pristine Mo(110) slab, band of the symmetric N-C stretch of CH3 bonded to N (one mode per cell) at the reacting site before the step NMe2* + H* → HNMe2 (earlier: HNMe2 dissociates at a bond to H), 1.1 nm² surface cell / r2SCAN+rVV10 (remark: such values missed their lab check in r2SCAN+rVV10) / harmonic vibrational wavenumber ν̃ 918 cm^-1 / vibrational wavenumber in the harmonic approximation with hydrogen exchanged for deuterium 790 cm^-1